DFT results

[DFT (PBE)] CrMoCN (P3m1) (remark: doubtful): volume = 9.3 Å³ per atom
[DFT-LDA] YSc2N3 (#164), (10-10) facet, t_film = 8.5 Å: work function = 3.92 eV